Calculations on the band of the rock of CH2 bonded to C and N (mixed with the rock of CH3 bonded to C; 2 modes per cell) at the reacting site after the step O-H* + SiMe3(NEt2) → O-SiMe2(NEt2)* + CH4 on Q³ α-cristobalite SiO2(101) surface (4.9 SiOH nm⁻²) (in-plane cell area of 1.6 nm²) with GGA-PBEsol (remark: not checked against measurements; the product may have lower forms) yield an infrared intensity (per cell, field normal to the surface) of 1.7 km/mol.

Calculations on the band of the antisymmetric deformation of CH3 bonded to Al (2 modes per cell) at the reacting site after the step O-H* + O-AlMe2* → (O)2AlMe* + CH4 (earlier: AlMe3 monomer binds at O-H and loses Me as CH4) on amorphous InGaZnO4 with 6.9 OH per nm² (1.2 nm² cell) with GGA-PBEsol (remark: not checked against measurements; one small patch, and a learned potential made the glass; another conformer than in r2SCAN+rVV10; the product may have lower forms) yield an infrared intensity (per cell, field normal to the surface) of 1.2 km/mol.

With GGA-PBEsol, we obtain for the band of the symmetric Ru-O stretch of O bonded to C and three Ru (mixed with the motion of the slab's own bonds; skeletal bend at Ru bonded to O and 9 Ru; one mode per cell) at the reacting site before the step OMe* → O* + CH3* (earlier: OMe is adsorbed alone) on clean Ru(0001) (in-plane cell area of 1.0 nm²) (remark: not checked against measurements) an infrared intensity (per cell, field normal to the surface) of 0.4 km/mol.

Calculations on the band of the wag of SiH2 bonded to two Si (one mode per cell) at the reacting site before the step H* + H* → H2(g) (with both atoms from the first of two neighbouring top atoms that aren't dimerised (SiH-H and GeH-H); each site atom also has an outer H) on H-covered Si(001)-2×1 (2.4 nm² cell) with r2SCAN+rVV10 (remark: not checked against measurements) yield an infrared intensity (per cell, field normal to the surface) of 0.0 km/mol.